Computed values

TiN (space group Fm3̄m, #225), under (110)[001] shear, all other stress components relaxed by r²SCAN (remark: past the first instability in r2SCAN) → shortest Ti-N distance (among the unstrained crystal's neighbours, at the highest stress) 2.06 Å, longest Ti-N distance (among the unstrained crystal's neighbours, at the highest stress) 2.25 Å